First-principles data

Crystal; Space group; System; Functional; Remark; Result
intermetallic Ca2Pd2Bi; C2/c; (1 0 0) facet, 19.4-Å-thick slab; vdW-DF3-opt1; -; DOS near E_F (about ±0.2 eV) 0.348 states/eV per atom
TaPt2Si3 (tantalum platinum silicide); -; (010) thin film, thickness ≈ 9 Å, indices referred to the ordered cell, V substituted for the outermost Ta; r2SCAN; -; DOS near E_F (about ±0.2 eV) 0.473 states/eV per atom
intermetallic HfTiTaPd; P4mm; (1 1 0) facet, 11.4-Å-thick slab; PBEsol; -; DOS near E_F (about ±0.2 eV) 1.175 states/eV per atom
intermetallic Ti3TaRu2; P4/mmm; (1 1 0) facet, 8.6-Å-thick slab; PBEsol; -; DOS near E_F (about ±0.2 eV) 0.775 states/eV per atom
intermetallic Ta2MnFe; P4/mmm; (1 1 0) facet, 4.3-Å-thick slab; r2SCAN; -; "DOS near E_F (about ±0.2 eV) 0.939 states/eV per atom; spin polarization around the Fermi energy -31.37 %; largest single-site spin moment (m_max) 2.736 Bohr magnetons"
intermetallic Hf2Co4Ga3; C2/m; -; WC; -; "DOS near E_F (about ±0.2 eV) 0.633 states/eV per atom; spin polarization around the Fermi energy 19.14 %; largest single-site spin moment (m_max) 0.576 Bohr magnetons"
intermetallic ScPtAg; P4/nmm; (1 0 0) facet, 8.7-Å-thick slab; PBEsol; doubtful; DOS near E_F (about ±0.2 eV) 0.519 states/eV per atom
Au5In2Sb2 (gold indium antimonide); P-3m1; -; HSE06; -; DOS near E_F (about ±0.2 eV) 0.374 states/eV per atom
Fe3Co2Ni3; P4mm; (110) surface, 8.6 Å film; GAM; -; "DOS near E_F (about ±0.2 eV) 1.062 states/eV per atom; spin polarization around the Fermi energy -71.76 %; largest single-site spin moment (m_max) 3.112 Bohr magnetons"
ordered InTe0.5Se0.5; R-3m; (11-20) facet, 4.2-Å-thick slab; r2SCAN; -; DOS near E_F (about ±0.2 eV) 0.430 states/eV per atom
Ba2PdCuP2 (barium palladium copper phosphide); P-6m2; (11-20) facet, 6.2-Å-thick slab; r2SCAN; -; DOS near E_F (about ±0.2 eV) 0.564 states/eV per atom
intermetallic CaMg6Zn6; P6/mmm; (10-11) facet, 12.6-Å-thick slab; PBEsol; doubtful; DOS near E_F (about ±0.2 eV) 0.364 states/eV per atom
intermetallic Nb4VIr5; P4/mmm; (1 0 1) facet, 11.2-Å-thick slab; HISS; -; DOS near E_F (about ±0.2 eV) 0.516 states/eV per atom
Sc4NiCu2Ga; R-3m; -; LDA; -; DOS near E_F (about ±0.2 eV) 0.744 states/eV per atom
NiSe (nickel selenide); R-3m; ultrathin sheet, 4L; optB86b-vdW; -; DOS near E_F (about ±0.2 eV) 0.764 states/eV per atom
intermetallic SrRuSn3; I4mm; (1 0 0) facet, 4.8-Å-thick slab; r2SCAN+SOC; -; DOS near E_F (about ±0.2 eV) 0.753 states/eV per atom
intermetallic Sc3Pt2; P-3m1; -; r2SCAN+rVV10; -; DOS near E_F (about ±0.2 eV) 0.494 states/eV per atom
CrPd8; I4/mmm; (110) surface, 11.6 Å film; SOGGA; not the ground state; "DOS near E_F (about ±0.2 eV) 1.665 states/eV per atom; spin polarization around the Fermi energy 37.45 %; largest single-site spin moment (m_max) 2.656 Bohr magnetons"
intermetallic Mg2Au3Bi; P4/mmm; (1 0 1) facet, 12.7-Å-thick slab; OFR2; -; DOS near E_F (about ±0.2 eV) 0.430 states/eV per atom
TiRhSi (titanium rhodium silicide); Pnma; (1 0 0) facet, 6.2-Å-thick slab; PBEsol; -; DOS near E_F (about ±0.2 eV) 0.717 states/eV per atom
intermetallic Cr5Mn; -; (100) thin film, t_film ≈ 13 Å, surface ∥ parent {100}_cubic, outermost Cr → Mo; HSE12s; -; DOS near E_F (about ±0.2 eV) 0.542 states/eV per atom
intermetallic TaRh5Ga4; P4/mmm; (1 1 0) facet, 8.3-Å-thick slab; r2SCAN+SOC; -; DOS near E_F (about ±0.2 eV) 0.488 states/eV per atom
Sr3Ga4; Immm; -; PBEsol; -; "DOS near E_F (about ±0.2 eV) 0.679 states/eV per atom; Hill-averaged shear modulus G_H 23.03 GPa; Hill Young's modulus E_H 57.17 GPa; Hill-averaged Poisson ratio 0.241; speed of sound (longitudinal, polycrystalline) 3.832 km s⁻¹; aggregate shear-wave velocity V_S 2.238 km s⁻¹"
intermetallic V3W5; P4/mmm; (1 1 0) facet, 10.9-Å-thick slab; r2SCAN; -; DOS near E_F (about ±0.2 eV) 0.683 states/eV per atom
intermetallic LaYNi4Sn2; P-6m2; (11-20) facet, 10.9-Å-thick slab; r2SCAN; -; DOS near E_F (about ±0.2 eV) 0.784 states/eV per atom
intermetallic Ta4WCr; P4/mmm; (1 1 0) facet, 9.0-Å-thick slab; r2SCAN; -; DOS near E_F (about ±0.2 eV) 0.927 states/eV per atom
intermetallic MgRuGa; -; (100) thin film, thickness ≈ 10 Å, indices referred to the ordered cell, Zn substituted for the outermost Ga; HISS; -; DOS near E_F (about ±0.2 eV) 0.339 states/eV per atom
HfCrSi; Pnma; (010) surface, 6.8 Å film; r2SCAN+rVV10; -; DOS near E_F (about ±0.2 eV) 0.594 states/eV per atom
intermetallic YAuAgIn; -; (110) thin film, about 10 Å thick, with palladium in place of the outermost silver; r2SCAN; -; DOS near E_F (about ±0.2 eV) 0.528 states/eV per atom
intermetallic La3Cu2Zn; P4/mmm; -; vdW-DF3-opt2; -; DOS near E_F (about ±0.2 eV) 1.091 states/eV per atom
La3InGe (lanthanum indium germanide); Fmmm; (1 1 0) facet, 8.7-Å-thick slab; PBEsol; -; DOS near E_F (about ±0.2 eV) 1.094 states/eV per atom
La4ZnAl2; R-3m; (10-11) surface, 4.5 Å film; PBEsol; -; DOS near E_F (about ±0.2 eV) 1.445 states/eV per atom